First-principles data

[LAK] monoclinic Mg3BiSb in C2/m (remark: doubtful: it includes the strain energy of another functional's geometry): mixing energy relative to Mg3Sb2 and Mg3Bi2 in the P-3m1 structure = 5.655 meV per atom